Calculated properties

a-InGaZnO4 at a low density of 5.24 g/cm³, In atom (bonded to 5 O at 2.06 to 2.27 Å) (the lower in coupling of 2 such), quenched, defect-free, sample ID 5 by LAK on r2SCAN geometries (remark: such values missed their lab check, which had only other elements; a learned potential made the glass) => ¹¹⁵In nuclear quadrupole coupling constant (C_Q) 104 MHz